First-principles data

Q: What does r²SCAN with HSE06 band edges give for a sodium-on-silicon substitution (Na_{Si}) in ordered Ge0.25Si0.75 in P-4m2, #115 (chemically ordered alloy, 2g lattice site, coordination shell of 2 Si and 2 Ge with mean radius 2.38 Å) (remark: this method missed its lab check)?
A: The (0/+) defect level above the top of the valence band is 0.28 eV and the (0/+) defect level below the bottom of the conduction band is 0.65 eV.

Task: estimate the PBE0-D3(BJ) result for the gas-phase reaction YCl2(OMe) → YCl2 + OMe (remark: not checked against measurements).
Answer: bond dissociation energy at 298 K (as an enthalpy) 468.3 kJ mol⁻¹ and reaction entropy at 298 K and 1 bar 138 J/(mol K)

Q: What does r²SCAN-D4//ωB97X-D3(BJ) give for the gas-phase dissociation CuCp(CO) → CuCp + CO (remark: not checked against measurements)?
A: The dissociation energy at 0 K is 2.62 eV.

Q: What does rev-vdW-DF2 give for O2* → 2 O* on acac-precovered Rh(111) (1.3 acac/nm²) (1.57 nm² cell, acac: acetylacetonate) (remark: this method missed its lab check on clean surfaces' barriers; the clean surface's value is doubtful; the clean surface's cell may differ in width)?
A: The transition-state destabilization relative to the clean surface, both energies referenced to the gas (positive = less stable) is -0.12 eV.

Task: estimate the PBEsol at r²SCAN's lattice result for interstitial nitrogen (N_{i}) in β-trisilicon tetranitride in P6_3/m, #176 (charge state 0, C1 symmetry, close to Cs).
Answer: nitrogen–nitrogen bond distance in the defect centre 1.317 Å

Q: What does harmonic transition-state theory on r²SCAN+rVV10//rev-vdW-DF2 give for CCCHCCF(ads) → CCCHCC(ads) + F(ads) on Al-terminated θ-phase CuAl2(001) (remark: the same calculation in rev-vdW-DF2 missed its lab check on barriers)?
A: The log10 of the forward rate constant in s⁻¹ at 200 °C is 7.9, the log10 of the forward rate constant in s⁻¹ at 300 °C is 8.8, the log10 of the forward rate constant in s⁻¹ at 400 °C is 9.4 and the log10 of the reverse reaction rate per site in s⁻¹ at unit coverages and 300 °C is -5.4.

Q: What does rev-vdW-DF2 give for CH3OH* on Al/Sc-terminated Al3Sc(111) (remark: this method missed its lab check)?
A: The binding energy to the surface (negative if bound) is -0.90 eV and the reaction energy to form it from the gases CH4, H2O and H2 is 0.28 eV.

Task: estimate the ωB97X-D3(BJ) result for gaseous MoOCl(OMe) (name: chloro(methoxo)oxomolybdenum).
Answer: Hirshfeld ρ_s(Cl) 0.11 and OCH3 group spin population (Hirshfeld) 0.10

Task: estimate the PBEsol on r²SCAN geometries result for platinum diffusion via vacancies in dititanium nitride in P4_2/mnm, #136 (Ti-site substitutional–vacancy pair, vacancy also on the Ti site) (remark: not checked against measurements).
Answer: solute–vacancy binding energy (positive = attractive) 0.66 eV

Task: estimate the HSE06 ΔSCF on r²SCAN+rVV10 geometries result for an O atom (bonded to H and C, and to Hf of the surface; donating an H bond to O) of intact adsorbed BuOH on amorphous HfO2 with 6.7 OH groups/nm² (adsorbate coverage of 0.84 per nm²) (remark: not checked against measurements; one small patch, and a learned potential made the glass).
Answer: core-level O 1s binding-energy shift (relative to O bonded to H and C in gaseous BuOH) -1.13 eV

Q: What does transition-state theory on rev-vdW-DF2//r²SCAN+rVV10 give for H2 adsorbed on amorphous SiO2 with 4.1 OH/nm², functionalized by O-H* + MoOF4 → O-MoOF3* + HF (1.45 nm² supercell, gas pressure 10 Pa) (remark: not checked against measurements; one patch of a glass that a learned potential made; the slab has a lower form)?
A: The base-10 logarithm of the equilibrium fractional coverage of the intact adsorbate at 250 °C, without reactions is -6.8.

Task: estimate the scalar-relativistic r²SCAN result for an isolated pair of neutral Zn and Se atoms (lowest electronic state found).
Answer: HOMO eigenvalue at an interatomic distance of 0.6 Å -2.50 eV, HOMO eigenvalue at an interatomic distance of 0.7 Å -2.33 eV, HOMO eigenvalue at an interatomic distance of 0.8 Å -6.14 eV, HOMO eigenvalue at an interatomic distance of 0.9 Å -6.86 eV, HOMO eigenvalue at an interatomic distance of 1 Å -7.22 eV and HOMO eigenvalue at an interatomic distance of 1.1 Å -7.50 eV

Task: estimate the transition-state theory on RPBE with r²SCAN+rVV10's prefactor result for a single Cu adatom on the Mo(110) surface whose outermost layer is one-quarter Ta (remark: not checked against measurements; the added element's arrangement is assumed).
Answer: rate constant k_hop(25 °C) per path, easiest direction 6.4e+06 s⁻¹, rate constant k_hop(100 °C) per path, easiest direction 7.7e+07 s⁻¹, rate constant k_hop(250 °C) per path, easiest direction 1.3e+09 s⁻¹ and rate constant k_hop(400 °C) per path, easiest direction 6.2e+09 s⁻¹

Q: What does optB88-vdW//rev-vdW-DF2 give for the surface reaction H2* + F* → HF* + H* on the Si/Ti-terminated Ti5Si3(0001) surface (remark: not checked against measurements; the program warned about an electronic state)?
A: The reaction energy E_rxn, non-interacting separate adsorbates is 1.16 eV.

Task: estimate the ωB97M-V//ωB97X-D3(BJ) result for the gas-phase dissociative electron attachment e⁻ + PhNMe2 → C7H8N⁻ (SMILES C[N]c1ccccc1) + CH3 (parent molecule: N,N-dimethylaniline) (remark: not checked against measurements).
Answer: thermodynamic threshold (T = 0 K) 1.46 eV

Q: What does RPBE at r²SCAN's lattice give for a silicon-on-gallium substitution neighboring hydrogen at an interstitial site (Si_{Ga}–H_{i}) in monoclinic gallia (defect charge 0, Ga site with CN = 4, C1 point symmetry)?
A: The silicon–hydrogen bond distance in the defect center is 1.553 Å.

Q: What does harmonic transition-state theory on RPBE//rev-vdW-DF2 give for the reaction CH3O* → HCHO* + H* on Si-terminated tetragonal MoSi2(112)?
A: The log10 of the forward rate constant in s⁻¹ at 200 °C is -5.7, the log10 of the forward rate constant in s⁻¹ at 300 °C is -2.5, the log10 of the forward rate constant in s⁻¹ at 400 °C is -0.3 and the log10 of the reverse reaction rate per site in s⁻¹ at unit coverages and 300 °C is 2.1.

Q: What does DFT-r2SCAN give for a sulfur-on-nitrogen substitution neighboring hydrogen at an interstitial site (S_{N}–H_{i}) in gallium(III) nitride (charge state 0) (remark: such values missed their lab check, which had only other elements)?
A: The initial-state chemical shift of the gallium 2p binding energy for one atom 0.4 Å from the centre of the defect, referenced to the perfect lattice is -0.21 eV, the gallium 2p initial-state chemical shift in binding energy, referenced to the perfect lattice and averaged over the 2 atoms in the lower-valued of 2 distinct sets lying 3.1 Å from the centre of the defect is -0.26 eV, the initial-state Ga 2p core-level shift (CLS, binding-energy scale) from pristine bulk for one atom in the shell 3.1 Å from the defect center, higher in value of the shell's 2 site classes is -0.02 eV, the initial-state Ga 2p BE shift vs. the perfect crystal (avg. of 3 atoms, 3.5 Å from defect center) is 0.49 eV and the initial-state chemical shift of the gallium 2p binding energy for one atom 4.4 Å from the centre of the defect, referenced to the perfect lattice is -0.03 eV.

Q: What does HSE06-D3//r²SCAN+rVV10 give for acetic acid adsorbed on hydroxylated rutile SnO2(110), with 4.7 terminal OH and 4.7 bridging OH per nm² (non-dissociative adsorption, θ = 0.78 nm⁻²) (remark: not checked against measurements; depends on the slab's thickness)?
A: The ΔE_ads (negative means binding) is -0.83 eV.

Task: estimate the DFT-r2SCAN result for a Ga atom (neighbours O at 1.82, 1.84, 1.84 and 1.88 Å; nearest metal Zn at 3.01 Å; 4.8 Å from the defect) at an O vacancy (charge +1; the missing O was bonded to 2 Ga and 1 Zn; nearest metals Ga at 1.8 Å, Zn at 2.2 Å, Ga at 2.9 Å, Zn at 2.9 Å and Ga at 3.2 Å) in amorphous Ga-Zn oxide (Ga:Zn = 1:1) (remark: a learned potential made the glass; this form is never the stable one in HSE06).
Answer: local s spin magnetization inside the PAW sphere 0.003 electrons, p contribution to the atom's net spin in its projector augmented-wave (PAW) sphere 0.003 electrons and d spin density integrated over the atom's PAW sphere 0.002 electrons

Q: What does LAK on r²SCAN geometries give for an O atom (bonded to 3 In and 1 Ga; 3.25 Å from the defect) at an O vacancy holding two H (charge +2; as one H on metal and a hydroxyl; the missing O was bonded to 1 In, 1 Ga and 2 Zn; nearest metals Zn at 1.8 Å, Zn at 2.0 Å, Ga at 2.2 Å, In at 2.9 Å and Zn at 3.3 Å) in amorphous In-Ga-Zn oxide (In:Ga:Zn = 2:1:2) (remark: such values missed their lab check; a learned potential made the glass)?
A: The NQCC C_Q for ¹⁷O is 2.79 MHz.

Q: What does DFT-r2SCAN give for β-Ga2O3 (space group C2/m) doped with 1.6×10²¹ cm⁻³ Cl (2.78% substitution on the O sublattice) (r2SCAN cell dimensions of the dopant-free crystal, periodic neutral dopants, site 3-fold coordinated by Ga (1 of these tetrahedral), local point group m, spin-orbit effects excluded) (remark: not checked against measurements)?
A: The E_F − E_C (rigid-band approximation, undoped host at the same electron concentration) is 1.358 eV and the rigid-band DOS at E_F of the host at the same n-type carrier concentration is 2.3e+21 per eV per cm³.

Task: estimate the r²SCAN + Boltzmann transport with a constant mean free path result for PdBi2 in I4/mmm (r2SCAN structure) (remark: not checked against measurements; without dispersion, so weakly bound layers or chains may lie too far apart; the lattice has imaginary phonons at 295 K in one or more functionals).
Answer: transverse Lorentz-force magnetoresistance Δρ/ρ (mean over three axes, B × MFP = 100 T nm) 1.2 %, transverse Lorentz-force magnetoresistance Δρ/ρ (mean over three axes, B × MFP = 1000 T nm) 40 %, orbital Δρ/ρ (B ∥ I, three-axis average, Bℓ = 100 T nm) 0.62 % and orbital Δρ/ρ (B ∥ I, three-axis average, Bℓ = 1000 T nm) 19 %

Task: estimate the BEEF-vdW on rescaled rev-vdW-DF2 geometries result for Ta in place of one Ni atom 0.7 Å below the Ni-terminated δ-Ni2Si(100) surface (axes b < a < c) (remark: the same calculation in rev-vdW-DF2 missed its lab check on pure metals; the clean slab may be magnetic; a host atom moved far off its site).
Answer: Ta-for-Ni substitutional energy E_subst (reference states: pure solid Ta, pure ferromagnetic solid Ni) 1.54 eV